Simulation summary

Within r²SCAN, H on P's site in InAl3P4 (space group P-43m) (an ordered alloy) is found to have a Bader charge of the H atom (defect charge +2) of -0.69 e, a Bader charge of the H atom (defect charge 0) of -0.83 e, a Bader charge of the H atom (defect charge -1) of -0.84 e and a Bader charge of the H atom (defect charge -2) of -0.77 e.